Simulation summary

Co native oxide, represented by wurtzite-structure CoO(0001) with a bridging OH density of 5.7 nm⁻², vs. amorphous SiO₂ with an OH density of 4.1 nm⁻², initial uptake of Hf(NO3)4 with no inhibitor, precursor partial pressure 10 Pa / transition-state theory on HSE06-D3(BJ)//r²SCAN+rVV10 (no better than guessing on published processes) (remark: r2SCAN+rVV10 missed its lab check on sticking probabilities; first steps on ideal surfaces, not a film's selectivity; one patch of a glass that a learned potential made; the slab has a lower form; this approach missed its lab check on selectivity; uptake on oxidised Co may be too high) / lg of the uptake rate on surface-oxidised Co relative to that on SiO₂, at 150 °C 3.4 / lg of the uptake rate on surface-oxidised Co relative to that on SiO₂, at 250 °C 4.0 / lg of the uptake rate on surface-oxidised Co relative to that on SiO₂, at 350 °C 4.3